Relaxed structures from a DFT study of the reaction O-H* + CoCp(CO)2 → O-Co(CO)2* + CpH (first ligand exchange) on α-cristobalite SiO2(101) with 4.9 single silanols per nm²

They can include metastable forms and reference structures, such as a clean host or a free molecule. Learned potentials proposed many of the starting structures, and made any amorphous part.

A slab (C7CoH21O66Si32), relaxed in r2SCAN+rVV10 with the first 40 atoms held:
127
Lattice="12.8567 0 0 -2.0524 12.6918 0 0 0 25" pbc="T T F"
H 7.08 2.814 6
H 3.353 5.987 6
H -0.375 9.16 6
H 8.755 12.333 6
H 1.73 0.184 6.474
H 10.859 3.357 6.474
H 7.132 6.53 6.474
H 3.405 9.703 6.474
O 5.86 1.102 7.332
O 2.133 4.275 7.332
O 11.262 7.448 7.332
O 7.535 10.621 7.332
Si 6.589 2.542 7.355
Si 2.862 5.715 7.355
Si -0.866 8.888 7.355
Si 8.264 12.061 7.355
Si 2.254 0.295 7.843
O 9.267 0.518 7.774
Si 11.383 3.467 7.843
O 5.539 3.691 7.774
Si 7.656 6.64 7.843
O 1.812 6.864 7.774
Si 3.929 9.813 7.843
O 10.941 10.037 7.774
O 0 2.816 7.898
O 9.129 5.989 7.898
O 5.402 9.162 7.898
O 1.675 12.335 7.898
Si 5.232 0.017 8.345
O 2.383 1.84 8.29
Si 1.505 3.19 8.345
O 11.512 5.013 8.29
Si 10.634 6.363 8.345
O 7.785 8.186 8.29
Si 6.907 9.536 8.345
O 4.058 11.358 8.29
O 7.806 2.577 8.414
O 4.078 5.75 8.414
O 0.351 8.923 8.414
O 9.481 12.096 8.414
Si 1.653 8.067 8.848
Si 9.106 1.721 8.857
O 10.408 2.675 8.864
Si 5.374 4.893 8.851
O 6.682 5.842 8.865
O 2.953 9.023 8.862
Si 10.779 11.236 8.853
O -0.776 12.193 8.864
O 5.256 0.651 9.828
O 1.498 3.825 9.829
O 10.666 6.973 9.838
O 6.951 10.179 9.82
O 5.132 4.336 10.347
O 1.475 7.492 10.344
O 10.582 10.649 10.346
O 8.925 1.175 10.369
O 5.518 8.462 11.197
Si 6.27 9.896 11.246
O 1.692 11.699 11.214
Si 4.568 0.401 11.261
O 0.056 2.175 11.277
Si 0.844 3.594 11.284
O 9.202 5.31 11.258
Si 10.008 6.718 11.286
O 3.58 1.624 11.606
O -0.16 4.802 11.646
O 8.987 7.933 11.601
O 5.218 11.077 11.567
Si 9.367 1.34 11.921
Si 5.639 4.511 11.874
Si 1.952 7.726 11.873
Si 11.051 10.857 11.883
O 7.107 3.867 12.02
O 3.422 7.112 12.126
O -0.335 10.245 12.133
O 10.843 0.743 12.176
O 2.078 9.298 12.229
O 5.784 6.067 12.293
O -1.697 12.423 12.251
O 5.719 0.358 12.4
Si 12.396 1.118 12.397
O 9.45 2.892 12.378
O 2.025 3.604 12.387
Si 8.624 4.281 12.371
O 11.147 6.731 12.43
Si 4.973 7.461 12.359
O 7.421 9.923 12.386
Si 1.207 10.65 12.357
Si 8.745 9.054 12.742
Si 4.993 12.187 12.727
O 8.308 0.498 12.81
Si 3.336 2.741 12.757
O 4.611 3.731 12.847
Si -0.341 5.935 12.803
O 0.891 6.979 12.821
O 9.998 10.073 12.835
O 8.752 5.052 13.801
O 5.204 8.206 13.798
O 1.424 11.331 13.823
O -0.238 1.749 13.879
H 0.676 1.931 14.138
H 6.105 8.149 14.148
H 4.895 10.452 14.122
O 4.709 11.402 14.131
O 2.969 2.024 14.17
O 8.39 8.33 14.157
H 2.325 11.289 14.17
O -0.4 5.308 14.285
H 8.746 7.444 14.293
H 3.377 1.173 14.362
H 9.16 4.577 14.534
H 11.895 4.553 14.483
H 7.691 11.313 14.508
H 9.896 12.563 15.398
O 6.784 1.691 15.451
C 7.869 11.659 15.513
O 10.429 3.505 15.615
C 7.843 1.371 15.766
C 10.058 2.43 15.859
C 9.023 12.315 15.981
Co 9.436 0.885 16.183
H 5.933 11.226 16.544
C 6.935 11.623 16.597
C 8.82 12.657 17.367
C 7.543 12.204 17.756
H 11.577 0.495 17.989
H 7.088 12.312 18.727

A slab (C7CoH21O66Si32), relaxed in r2SCAN+rVV10 with the first 40 atoms held:
127
Lattice="12.8567 0 0 -2.0524 12.6918 0 0 0 25" pbc="T T F"
H 7.08 2.814 6
H 3.353 5.987 6
H -0.375 9.16 6
H 8.755 12.333 6
H 1.73 0.184 6.474
H 10.859 3.357 6.474
H 7.132 6.53 6.474
H 3.405 9.703 6.474
O 5.86 1.102 7.332
O 2.133 4.275 7.332
O 11.262 7.448 7.332
O 7.535 10.621 7.332
Si 6.589 2.542 7.355
Si 2.862 5.715 7.355
Si -0.866 8.888 7.355
Si 8.264 12.061 7.355
Si 2.254 0.295 7.843
O 9.267 0.518 7.774
Si 11.383 3.467 7.843
O 5.539 3.691 7.774
Si 7.656 6.64 7.843
O 1.812 6.864 7.774
Si 3.929 9.813 7.843
O 10.941 10.037 7.774
O 0 2.816 7.898
O 9.129 5.989 7.898
O 5.402 9.162 7.898
O 1.675 12.335 7.898
Si 5.232 0.017 8.345
O 2.383 1.84 8.29
Si 1.505 3.19 8.345
O 11.512 5.013 8.29
Si 10.634 6.363 8.345
O 7.785 8.186 8.29
Si 6.907 9.536 8.345
O 4.058 11.358 8.29
O 7.806 2.577 8.414
O 4.078 5.75 8.414
O 0.351 8.923 8.414
O 9.481 12.096 8.414
Si 5.373 4.891 8.849
Si 1.654 8.067 8.849
Si 9.103 1.719 8.853
O 10.407 2.673 8.865
O 6.681 5.842 8.866
O 2.954 9.024 8.863
Si 10.782 11.238 8.858
O -0.774 12.195 8.862
O 5.27 0.673 9.815
O 1.526 3.826 9.826
O 10.64 6.967 9.846
O 6.929 10.186 9.817
O 5.13 4.313 10.336
O 1.485 7.494 10.348
O 8.895 1.152 10.353
O 10.614 10.674 10.365
Si 4.585 0.41 11.243
O 0.051 2.182 11.243
O 5.535 8.472 11.233
O 1.753 11.683 11.189
Si 0.858 3.587 11.271
O 9.197 5.345 11.329
Si 10.014 6.747 11.319
Si 6.275 9.913 11.258
O 3.559 1.604 11.584
O -0.142 4.806 11.609
O 5.222 11.092 11.6
O 9.016 7.972 11.658
Si 9.371 1.332 11.889
Si 5.64 4.483 11.861
Si 1.97 7.719 11.876
Si 11.084 10.896 11.904
O 7.106 3.828 12.012
O 10.848 0.728 12.102
O 3.441 7.114 12.142
O 2.088 9.289 12.244
O -0.297 10.298 12.168
O 9.47 2.887 12.321
O 5.791 6.04 12.265
O -1.667 12.466 12.267
O 5.742 0.413 12.376
Si 12.384 1.135 12.371
O 2.023 3.583 12.393
Si 8.619 4.261 12.379
O 11.189 6.749 12.429
Si 5 7.443 12.375
O 7.441 9.97 12.371
Si 1.256 10.667 12.357
Si 3.334 2.709 12.749
Si 5 12.228 12.732
O 8.333 0.517 12.831
O 4.609 3.705 12.836
Si -0.32 5.92 12.779
O 0.923 6.953 12.829
Si 8.759 9.121 12.774
O 10.037 10.109 12.852
O 12.538 1.833 13.837
O 8.753 4.969 13.835
O 5.242 8.129 13.834
O 1.549 11.388 13.796
H 2.482 11.391 14.062
H 3.271 1.031 14.226
H 0.557 1.783 14.24
O 3.022 1.961 14.159
H -0.658 4.279 14.249
O -0.398 5.206 14.232
H 6.156 8.11 14.158
O 8.347 8.482 14.207
O 4.618 11.515 14.152
H 5.025 10.661 14.339
H 8.611 4.448 14.626
H 8.969 7.898 14.661
H 2.492 8.755 14.732
O -1.161 11.246 15.337
H 1.447 6.416 15.549
O 10.45 7.319 15.743
C 2.048 8.552 15.693
C -0.681 10.253 15.663
C 11.438 7.899 15.905
C 1.517 7.324 16.128
Co 0.018 8.772 16.183
C 1.849 9.501 16.748
H 2.115 10.546 16.708
C 1.02 7.502 17.47
C 1.254 8.837 17.865
H 0.538 6.739 18.061
H 0.992 9.286 18.809

A slab (C7CoH21O66Si32), relaxed in r2SCAN+rVV10 with the first 40 atoms held:
127
Lattice="12.8567 0 0 -2.0524 12.6918 0 0 0 25" pbc="T T F"
H 7.08 2.814 6
H 3.353 5.987 6
H -0.375 9.16 6
H 8.755 12.333 6
H 1.73 0.184 6.474
H 10.859 3.357 6.474
H 7.132 6.53 6.474
H 3.405 9.703 6.474
O 5.86 1.102 7.332
O 2.133 4.275 7.332
O 11.262 7.448 7.332
O 7.535 10.621 7.332
Si 6.589 2.542 7.355
Si 2.862 5.715 7.355
Si -0.866 8.888 7.355
Si 8.264 12.061 7.355
Si 2.254 0.295 7.843
O 9.267 0.518 7.774
Si 11.383 3.467 7.843
O 5.539 3.691 7.774
Si 7.656 6.64 7.843
O 1.812 6.864 7.774
Si 3.929 9.813 7.843
O 10.941 10.037 7.774
O 0 2.816 7.898
O 9.129 5.989 7.898
O 5.402 9.162 7.898
O 1.675 12.335 7.898
Si 5.232 0.017 8.345
O 2.383 1.84 8.29
Si 1.505 3.19 8.345
O 11.512 5.013 8.29
Si 10.634 6.363 8.345
O 7.785 8.186 8.29
Si 6.907 9.536 8.345
O 4.058 11.358 8.29
O 7.806 2.577 8.414
O 4.078 5.75 8.414
O 0.351 8.923 8.414
O 9.481 12.096 8.414
Si 9.106 1.722 8.85
Si 1.645 8.064 8.85
O 10.409 2.675 8.864
Si 5.377 4.893 8.855
O 6.681 5.847 8.863
O 2.953 9.014 8.866
Si 10.783 11.239 8.851
O -0.774 12.196 8.863
O 5.256 0.655 9.824
O 1.539 3.835 9.821
O 10.675 7.008 9.819
O 6.905 10.141 9.847
O 1.39 7.484 10.333
O 8.924 1.157 10.354
O 5.194 4.327 10.359
O 10.606 10.669 10.353
O 0.105 2.147 11.222
O 9.213 5.337 11.215
O 1.798 11.644 11.246
Si 4.606 0.384 11.27
Si 0.877 3.571 11.261
Si 10.005 6.75 11.255
O 5.484 8.504 11.337
Si 6.281 9.911 11.321
O 3.569 1.574 11.615
O -0.158 4.759 11.606
O 8.987 7.955 11.588
O 5.298 11.14 11.684
Si 9.419 1.377 11.878
Si 5.669 4.515 11.898
Si 1.925 7.649 11.851
Si -1.754 10.871 11.882
O 3.391 6.996 11.963
O 10.888 0.755 12.12
O 7.151 3.915 12.125
O -0.285 10.258 12.12
O 9.54 2.939 12.266
O 5.773 6.07 12.321
O 2.074 9.205 12.256
O -1.647 12.434 12.276
O 5.773 0.423 12.385
Si 12.437 1.123 12.369
O 2.038 3.586 12.387
Si 8.692 4.31 12.362
O 11.161 6.759 12.384
Si 4.887 7.423 12.395
O 7.472 9.917 12.422
Si 1.27 10.598 12.376
Si 3.351 2.712 12.749
Si -0.383 5.887 12.749
O 8.38 0.605 12.847
O 4.633 3.693 12.833
O 0.897 6.869 12.832
Si 8.805 9.06 12.757
O 10.05 10.093 12.83
Si 5.052 12.295 12.797
O -0.206 1.822 13.828
O 8.903 5.017 13.819
O 1.495 11.268 13.844
O 4.845 8.053 13.878
H 9.813 5.019 14.149
H 8.212 11.771 14.062
H 0.694 1.772 14.179
O 2.987 2.008 14.173
O -0.748 5.167 14.164
H 8.636 7.378 14.225
O 8.649 8.341 14.201
H 2.377 11.169 14.227
H -0.392 4.283 14.312
O 4.713 11.693 14.258
H 3.402 1.161 14.369
H 5.553 7.948 14.52
H 5.43 11.408 14.854
C 8.324 11.951 15.118
H 9.18 1.101 15.45
C 9.814 0.323 15.846
H 9.565 10.216 15.789
C 9.053 11.131 16.043
O 6.419 8.437 16.308
C 6.697 9.551 16.422
Co 7.085 11.204 16.628
C 10.21 0.175 17.224
C 8.982 11.724 17.337
C 5.583 11.56 17.387
O 4.582 11.798 17.897
H 9.916 0.828 18.031
H 9.433 11.345 18.239

A slab (C7CoH21O66Si32), relaxed in r2SCAN+rVV10 with the first 40 atoms held:
127
Lattice="12.8567 0 0 -2.0524 12.6918 0 0 0 25" pbc="T T F"
H 7.08 2.814 6
H 3.353 5.987 6
H -0.375 9.16 6
H 8.755 12.333 6
H 1.73 0.184 6.474
H 10.859 3.357 6.474
H 7.132 6.53 6.474
H 3.405 9.703 6.474
O 5.86 1.102 7.332
O 2.133 4.275 7.332
O 11.262 7.448 7.332
O 7.535 10.621 7.332
Si 6.589 2.542 7.355
Si 2.862 5.715 7.355
Si -0.866 8.888 7.355
Si 8.264 12.061 7.355
Si 2.254 0.294 7.843
O 9.266 0.518 7.774
Si 11.383 3.467 7.843
O 5.539 3.691 7.774
Si 7.656 6.64 7.843
O 1.812 6.864 7.774
Si 3.929 9.813 7.843
O 10.942 10.037 7.774
O 0 2.816 7.898
O 9.129 5.989 7.898
O 5.402 9.162 7.898
O 1.675 12.335 7.898
Si 5.232 0.017 8.345
O 2.383 1.84 8.29
Si 1.505 3.19 8.345
O 11.512 5.013 8.29
Si 10.634 6.363 8.345
O 7.785 8.186 8.29
Si 6.907 9.536 8.345
O 4.058 11.358 8.29
O 7.806 2.577 8.414
O 4.078 5.75 8.414
O 0.351 8.923 8.414
O 9.48 12.096 8.414
Si 9.102 1.72 8.848
O 10.41 2.67 8.865
Si 5.379 4.892 8.853
O 6.68 5.85 8.863
Si 1.648 8.065 8.852
O 2.954 9.017 8.866
Si 10.778 11.24 8.852
O -0.772 12.189 8.867
O 5.266 0.64 9.831
O 1.554 3.807 9.834
O 10.684 7.008 9.82
O 6.92 10.156 9.838
O 8.874 1.156 10.341
O 5.201 4.315 10.348
O 1.425 7.501 10.35
O 10.56 10.688 10.357
O 9.266 5.286 11.194
Si 4.639 0.376 11.289
O 0.15 2.107 11.257
Si 0.927 3.527 11.291
Si 10.028 6.712 11.256
O 5.495 8.501 11.297
Si 6.286 9.913 11.302
O 1.824 11.634 11.271
O 3.603 1.563 11.636
O -0.12 4.713 11.625
O 8.99 7.895 11.611
O 5.292 11.125 11.672
Si 9.423 1.335 11.852
Si 5.697 4.513 11.879
Si 1.932 7.655 11.878
Si 11.068 10.843 11.884
O 10.891 0.681 11.967
O 3.405 7.028 12.043
O -0.311 10.212 12.042
O 7.18 3.91 12.093
O 9.566 2.893 12.264
Si 8.726 4.269 12.344
O 5.801 6.077 12.269
O 2.029 9.204 12.336
O 5.805 0.403 12.404
Si 12.405 1.083 12.356
O 2.085 3.552 12.416
O 11.19 6.721 12.384
Si 4.929 7.432 12.381
O 7.472 9.892 12.406
Si 1.224 10.606 12.366
O -1.677 12.384 12.361
O 8.416 0.567 12.846
Si 3.412 2.695 12.788
O 4.667 3.716 12.827
Si -0.358 5.841 12.757
O 0.909 6.845 12.84
Si 8.783 9.018 12.758
O 10.061 10.011 12.844
Si 5.088 12.27 12.809
O 12.515 1.847 13.788
O 8.935 4.998 13.793
O 1.418 11.358 13.799
O 4.973 8.055 13.878
H -0.855 8.673 14.077
O 3.206 1.994 14.231
H 9.831 4.948 14.154
O -0.706 5.13 14.18
H 8.622 7.326 14.202
O 8.537 8.288 14.193
H 5.814 8.373 14.221
H 3.417 1.056 14.285
H -0.372 4.232 14.302
O 4.937 11.642 14.291
H 4.08 11.269 14.511
H -0.145 1.304 14.559
H 0.953 10.975 14.572
C -0.666 8.586 15.135
H 1.521 8.197 15.261
C 0.573 8.343 15.755
O -1.775 12.477 15.789
H 10.159 8.942 15.997
C -1.141 11.543 16.03
C 11.203 8.733 16.171
Co -0.201 10.169 16.42
C 1.107 11.096 17.044
C 0.354 8.335 17.179
C -1.027 8.536 17.431
O 1.981 11.714 17.461
H 1.121 8.195 17.925
H 11.354 8.576 18.397

A slab (C2CoH15O66Si32), relaxed in r2SCAN+rVV10 with the first 40 atoms held:
116
Lattice="12.8567 0 0 -2.0524 12.6918 0 0 0 25" pbc="T T F"
H 7.08 2.814 6
H 3.353 5.987 6
H -0.375 9.16 6
H 8.755 12.333 6
H 1.73 0.184 6.474
H 10.859 3.357 6.474
H 7.132 6.53 6.474
H 3.405 9.703 6.474
O 5.86 1.102 7.332
O 2.133 4.275 7.332
O 11.262 7.448 7.332
O 7.535 10.621 7.332
Si 6.589 2.542 7.355
Si 2.862 5.715 7.355
Si -0.866 8.888 7.355
Si 8.264 12.061 7.355
Si 2.254 0.295 7.843
O 9.267 0.518 7.774
Si 11.383 3.467 7.843
O 5.539 3.691 7.774
Si 7.656 6.64 7.843
O 1.812 6.864 7.774
Si 3.929 9.813 7.843
O 10.941 10.037 7.774
O 0 2.816 7.898
O 9.129 5.989 7.898
O 5.402 9.162 7.898
O 1.675 12.335 7.898
Si 5.232 0.017 8.345
O 2.383 1.84 8.29
Si 1.505 3.19 8.345
O 11.512 5.013 8.29
Si 10.634 6.363 8.345
O 7.785 8.186 8.29
Si 6.907 9.536 8.345
O 4.058 11.358 8.29
O 7.806 2.577 8.414
O 4.078 5.75 8.414
O 0.351 8.923 8.414
O 9.481 12.096 8.414
Si 9.103 1.717 8.857
O 10.406 2.672 8.865
Si 5.378 4.893 8.857
O 6.681 5.847 8.863
Si 1.65 8.067 8.855
O 2.956 9.018 8.862
Si 10.783 11.238 8.856
O -0.777 12.199 8.861
O 5.256 0.688 9.804
O 1.514 3.816 9.833
O 10.636 6.992 9.83
O 6.937 10.185 9.818
O 8.898 1.141 10.359
O 5.184 4.35 10.368
O 1.451 7.516 10.36
O 10.618 10.661 10.357
Si 4.532 0.436 11.217
O 5.476 8.503 11.214
Si 6.25 9.925 11.244
O 1.708 11.709 11.16
O -0.012 2.208 11.254
Si 0.821 3.599 11.27
O 9.175 5.342 11.271
Si 9.959 6.763 11.272
O 3.526 1.655 11.531
O -0.159 4.842 11.588
O 8.946 7.98 11.597
O 5.2 11.119 11.553
Si 9.34 1.339 11.907
Si 5.616 4.549 11.918
Si 1.903 7.759 11.899
Si 11.075 10.895 11.898
O 10.812 0.749 12.177
O 7.089 3.955 12.187
O 3.375 7.144 12.154
O -0.308 10.327 12.2
O -1.71 12.471 12.247
O 5.715 0.481 12.332
O 9.429 2.902 12.294
O 5.721 6.112 12.329
O 2.036 9.318 12.276
Si 12.36 1.146 12.389
O 1.965 3.585 12.417
Si 8.643 4.308 12.411
O 11.117 6.797 12.401
Si 4.921 7.51 12.379
O 7.397 9.973 12.383
Si 1.254 10.736 12.403
Si 3.3 2.722 12.732
Si -0.404 5.951 12.746
Si 8.727 9.114 12.738
Si 4.935 12.259 12.661
O 8.284 0.512 12.837
O 4.553 3.744 12.834
O 0.85 6.967 12.842
O 10.001 10.104 12.823
O 1.644 11.533 13.728
O 5.155 8.283 13.807
O -0.258 1.816 13.856
O 8.895 4.982 13.872
O 4.494 11.425 14.041
H 3.305 0.991 14.141
O 3.01 1.914 14.114
H 4.833 10.514 14.088
H 0.644 1.751 14.198
H 9.806 4.95 14.195
O -0.747 5.217 14.159
H 6.049 8.209 14.17
O 8.36 8.409 14.159
H -0.338 4.363 14.335
H 8.778 7.567 14.368
Co 2.763 11.394 15.195
C 1.412 11.202 16.199
C 3.782 11.402 16.575
O 0.492 11.059 16.862
O 4.446 11.416 17.508

A slab (C2CoH15O66Si32, net moment 2 μB), relaxed in r2SCAN+rVV10 with the first 40 atoms held:
116
Lattice="12.8567 0 0 -2.0524 12.6918 0 0 0 25" pbc="T T F"
H 7.08 2.814 6
H 3.353 5.987 6
H -0.375 9.16 6
H 8.755 12.333 6
H 1.73 0.184 6.474
H 10.859 3.357 6.474
H 7.132 6.53 6.474
H 3.405 9.703 6.474
O 5.86 1.102 7.332
O 2.133 4.275 7.332
O 11.262 7.448 7.332
O 7.535 10.621 7.332
Si 6.589 2.542 7.355
Si 2.862 5.715 7.355
Si -0.866 8.888 7.355
Si 8.264 12.061 7.355
Si 2.254 0.295 7.843
O 9.267 0.518 7.774
Si 11.383 3.467 7.843
O 5.539 3.691 7.774
Si 7.656 6.64 7.843
O 1.812 6.864 7.774
Si 3.929 9.813 7.843
O 10.941 10.037 7.774
O 0 2.816 7.898
O 9.129 5.989 7.898
O 5.402 9.162 7.898
O 1.675 12.335 7.898
Si 5.232 0.017 8.345
O 2.383 1.84 8.29
Si 1.505 3.19 8.345
O 11.512 5.013 8.29
Si 10.634 6.363 8.345
O 7.785 8.186 8.29
Si 6.907 9.536 8.345
O 4.058 11.358 8.29
O 7.806 2.577 8.414
O 4.078 5.75 8.414
O 0.351 8.923 8.414
O 9.481 12.096 8.414
Si 9.105 1.72 8.852
O 10.407 2.675 8.864
Si 5.377 4.892 8.858
O 6.681 5.846 8.864
Si 1.65 8.068 8.859
O 2.957 9.017 8.862
Si 10.778 11.237 8.852
O -0.776 12.193 8.863
O 5.275 0.655 9.822
O 1.52 3.82 9.83
O 10.645 6.998 9.827
O 6.938 10.17 9.825
O 10.558 10.665 10.345
O 8.912 1.146 10.352
O 5.181 4.336 10.364
O 1.457 7.534 10.373
Si 4.555 0.39 11.237
O 0.029 2.181 11.246
O 9.169 5.346 11.243
O 5.469 8.497 11.231
O 1.72 11.671 11.175
Si 0.844 3.583 11.272
Si 9.963 6.759 11.264
Si 6.252 9.915 11.252
O 3.551 1.615 11.539
O -0.15 4.811 11.604
O 8.949 7.973 11.594
O 5.225 11.125 11.562
Si 9.37 1.36 11.891
Si 5.621 4.527 11.914
Si 1.898 7.761 11.919
Si 11.043 10.872 11.878
O -0.346 10.258 12.095
O 10.836 0.755 12.162
O 7.101 3.942 12.169
O 3.371 7.151 12.176
O 9.466 2.923 12.273
O 5.712 6.09 12.321
O 2.009 9.314 12.335
O -1.7 12.441 12.251
O 5.711 0.406 12.384
Si 12.387 1.129 12.384
O 1.997 3.566 12.408
Si 8.651 4.312 12.389
O 11.118 6.774 12.395
Si 4.924 7.494 12.393
O 7.393 9.953 12.398
Si 1.181 10.715 12.396
Si 3.32 2.687 12.734
Si 8.722 9.092 12.745
Si 4.993 12.256 12.69
O 8.306 0.557 12.821
O 4.576 3.706 12.838
Si -0.404 5.93 12.75
O 0.847 6.947 12.846
O 9.987 10.093 12.831
O -0.232 1.802 13.849
O 8.897 4.999 13.847
O 5.181 8.234 13.832
O 1.406 11.516 13.758
H 3.188 0.912 14.073
O 3.021 1.869 14.109
O 4.693 11.462 14.114
H 0.671 1.745 14.19
H 9.804 4.955 14.179
O -0.756 5.204 14.165
H 6.079 8.142 14.183
O 8.367 8.368 14.161
H 5.087 10.58 14.177
H -0.351 4.35 14.345
H 8.758 7.505 14.333
Co 2.73 11.328 15.062
C 2.993 9.784 15.994
C 2.973 12.531 16.408
O 3.086 8.839 16.624
O 5.146 0.55 17.291

A slab (C2CoH15O66Si32), relaxed in r2SCAN+rVV10 with the first 40 atoms held:
116
Lattice="12.8567 0 0 -2.0524 12.6918 0 0 0 25" pbc="T T F"
H 7.08 2.814 6
H 3.353 5.987 6
H -0.375 9.16 6
H 8.755 12.333 6
H 1.73 0.184 6.474
H 10.859 3.357 6.474
H 7.132 6.53 6.474
H 3.405 9.703 6.474
O 5.86 1.102 7.332
O 2.133 4.275 7.332
O 11.262 7.448 7.332
O 7.535 10.621 7.332
Si 6.589 2.542 7.355
Si 2.862 5.715 7.355
Si -0.866 8.888 7.355
Si 8.264 12.061 7.355
Si 2.254 0.295 7.843
O 9.267 0.518 7.774
Si 11.383 3.467 7.843
O 5.539 3.691 7.774
Si 7.656 6.64 7.843
O 1.812 6.864 7.774
Si 3.929 9.813 7.843
O 10.941 10.037 7.774
O 0 2.816 7.898
O 9.129 5.989 7.898
O 5.402 9.162 7.898
O 1.675 12.335 7.898
Si 5.232 0.017 8.345
O 2.383 1.84 8.29
Si 1.505 3.19 8.345
O 11.512 5.013 8.29
Si 10.634 6.363 8.345
O 7.785 8.186 8.29
Si 6.907 9.536 8.345
O 4.058 11.358 8.29
O 7.806 2.577 8.414
O 4.078 5.75 8.414
O 0.351 8.923 8.414
O 9.481 12.096 8.414
Si 9.098 1.719 8.85
O 10.407 2.667 8.865
Si 5.378 4.89 8.858
O 6.68 5.848 8.862
Si 1.652 8.069 8.856
O 2.955 9.021 8.863
Si 10.78 11.24 8.851
O -0.773 12.192 8.865
O 5.301 0.663 9.806
O 10.647 6.993 9.829
O 6.924 10.178 9.823
O 1.532 3.784 9.851
O 8.839 1.147 10.338
O 5.187 4.329 10.357
O 1.459 7.558 10.38
O 10.594 10.674 10.357
Si 4.561 0.464 11.211
O 5.473 8.5 11.232
O 1.698 11.738 11.183
O -0.038 2.208 11.255
Si 0.869 3.557 11.307
O 9.187 5.327 11.251
Si 9.976 6.742 11.271
Si 6.243 9.925 11.259
O 3.566 1.697 11.44
O -0.069 4.836 11.629
O 8.967 7.96 11.607
O 5.21 11.12 11.591
Si 9.316 1.335 11.871
Si 5.617 4.52 11.91
Si 1.91 7.783 11.922
Si 11.015 10.907 11.901
O 10.781 0.69 12.043
O 7.102 3.938 12.162
O 3.376 7.182 12.188
O -0.357 10.341 12.205
O 9.46 2.893 12.269
O 5.716 6.089 12.297
O 2.015 9.359 12.317
Si 1.188 10.737 12.34
O -1.737 12.473 12.282
O 5.7 0.435 12.355
Si 12.294 1.141 12.355
Si 8.654 4.29 12.389
O 11.137 6.76 12.396
Si 4.94 7.495 12.397
O 7.401 9.949 12.388
O 1.975 3.452 12.483
Si 8.718 9.084 12.748
Si 4.952 12.252 12.723
O 8.28 0.546 12.834
Si 3.36 2.628 12.773
O 4.562 3.728 12.832
Si -0.371 5.946 12.766
O 9.98 10.096 12.839
O 0.848 7.009 12.863
O 12.421 1.8 13.838
O 8.903 4.971 13.849
O 5.193 8.212 13.841
O 1.443 11.547 13.782
O 3.341 1.687 14.047
H 2.386 11.655 14.017
O 4.527 11.528 14.124
H 9.806 4.913 14.191
O -0.709 5.23 14.187
H 6.099 8.169 14.177
O 8.365 8.369 14.167
H 8.755 7.507 14.347
H 4.861 10.639 14.291
H 0.296 1.436 14.359
H -0.269 4.398 14.386
Co 2.451 0.319 14.875
C -0.478 11.709 15.583
C 1.827 1.402 16.013
O -1.095 10.853 16.026
O 1.452 2.149 16.795

A slab (C2CoH15O66Si32, net moment 2 μB), relaxed in r2SCAN+rVV10 with the first 40 atoms held:
116
Lattice="12.8567 0 0 -2.0524 12.6918 0 0 0 25" pbc="T T F"
H 7.08 2.814 6
H 3.353 5.987 6
H -0.375 9.16 6
H 8.755 12.333 6
H 1.73 0.184 6.474
H 10.859 3.357 6.474
H 7.132 6.53 6.474
H 3.405 9.703 6.474
O 5.86 1.102 7.332
O 2.133 4.275 7.332
O 11.262 7.448 7.332
O 7.535 10.621 7.332
Si 6.589 2.542 7.355
Si 2.862 5.715 7.355
Si -0.866 8.888 7.355
Si 8.264 12.061 7.355
Si 2.254 0.295 7.843
O 9.267 0.518 7.774
Si 11.383 3.467 7.843
O 5.539 3.691 7.774
Si 7.656 6.64 7.843
O 1.812 6.864 7.774
Si 3.929 9.813 7.843
O 10.941 10.037 7.774
O 0 2.816 7.898
O 9.129 5.989 7.898
O 5.402 9.162 7.898
O 1.675 12.335 7.898
Si 5.232 0.017 8.345
O 2.383 1.84 8.29
Si 1.505 3.19 8.345
O 11.512 5.013 8.29
Si 10.634 6.363 8.345
O 7.785 8.186 8.29
Si 6.907 9.536 8.345
O 4.058 11.358 8.29
O 7.806 2.577 8.414
O 4.078 5.75 8.414
O 0.351 8.923 8.414
O 9.481 12.096 8.414
Si 1.651 8.064 8.849
Si 9.105 1.72 8.855
O 10.406 2.675 8.863
Si 5.376 4.89 8.859
O 6.679 5.847 8.862
O 2.951 9.023 8.864
Si 10.783 11.239 8.854
O -0.774 12.195 8.863
O 5.251 0.667 9.815
O 1.514 3.846 9.815
O 10.639 7.004 9.825
O 6.917 10.179 9.824
O 1.458 7.487 10.346
O 8.919 1.151 10.359
O 5.178 4.327 10.361
O 10.624 10.67 10.362
Si 4.53 0.497 11.241
O 0 2.235 11.228
O 1.661 11.779 11.242
Si 0.824 3.635 11.252
O 9.125 5.393 11.253
Si 9.941 6.793 11.259
O 5.422 8.553 11.251
Si 6.221 9.962 11.258
O 3.543 1.731 11.512
O -0.179 4.867 11.56
O 8.949 8.031 11.57
O 5.212 11.188 11.565
Si 9.349 1.394 11.904
Si 5.599 4.546 11.913
Si 1.898 7.736 11.884
Si 11.03 10.93 11.91
O 10.82 0.808 12.208
O 7.077 3.955 12.186
O 3.363 7.148 12.188
O 2.011 9.321 12.194
O -1.725 12.504 12.244
O 9.448 2.965 12.255
O 5.723 6.121 12.263
O -0.355 10.359 12.27
O 5.69 0.48 12.371
Si 12.371 1.201 12.384
O 1.962 3.643 12.393
Si 8.622 4.345 12.393
O 11.092 6.81 12.397
Si 4.918 7.509 12.395
O 7.372 9.99 12.396
Si 1.209 10.702 12.359
Si -0.427 5.96 12.73
Si 8.703 9.132 12.735
Si 4.956 12.307 12.71
O 8.282 0.601 12.835
Si 3.276 2.748 12.77
O 0.821 6.989 12.83
O 9.961 10.146 12.835
O 4.539 3.775 12.855
O -0.197 1.884 13.837
O 1.607 11.337 13.837
O 8.879 5.025 13.853
O 5.168 8.198 13.852
H 2.565 11.309 14.031
H 0.745 1.944 14.068
O 2.952 1.92 14.084
O -0.76 5.216 14.138
O 8.359 8.389 14.142
O 4.547 11.553 14.106
H 9.787 4.974 14.181
H 6.075 8.151 14.184
H -0.363 4.352 14.296
H 8.75 7.523 14.304
H 4.987 10.721 14.314
Co 2.872 0.308 14.998
C -0.751 12.184 15.447
O -1.714 11.667 15.769
C 1.759 12.661 16.522
O 2.283 12.477 17.517
